A lithium-on-carbon substitution (Li_C) in 4H-carborundum (4H phase, Li displaced from the quasi-cubic C site into an interstitial-vacancy-like geometry, +3 charge state, 1×10²⁰ defects per cm³, without phonon-electron scattering, isotropic average) was studied in r2SCAN + T-matrix and Boltzmann transport (remark: this method missed its lab check on dopants that give free carriers; the defect's scattering is probably a little low), where its lattice thermal conductivity at 300 K with defect scattering from force-constant changes only equals 166 W/(m·K).